{"formula": "isolated V⁰–Ag⁰ atom pair", "case": "Φ = V/VC, with VC the bare-nucleus Coulomb repulsion, lowest electronic state found", "xc": "scalar-relativistic r2SCAN", "remark": "not checked against measurements; r2SCAN's free V atom has a configuration that isn't the lowest in CCSD(T)", "screening function at an interatomic distance of 1.5 Å": 0.00132, "screening function at an interatomic distance of 1.6 Å": 0.000882, "screening function at an interatomic distance of 1.8 Å": 0.000336, "screening function at an interatomic distance of 2 Å": 2.95e-05, "screening function at an interatomic distance of 2.2 Å": -0.000141, "screening function at an interatomic distance of 2.4 Å": -0.000227}
{"formula": "an isolated pair of neutral F and S atoms", "case": "lowest electronic state found, the interaction energy over the bare nuclei's repulsion", "xc": "scalar-relativistic r2SCAN", "remark": "not checked against measurements", "screening function at an interatomic distance of 0.8 Å": 0.0276, "screening function at an interatomic distance of 0.9 Å": 0.0163, "screening function at an interatomic distance of 1 Å": 0.00898, "screening function at an interatomic distance of 1.1 Å": 0.00424, "screening function at an interatomic distance of 1.2 Å": 0.00119, "screening function at an interatomic distance of 1.3 Å": -0.000733}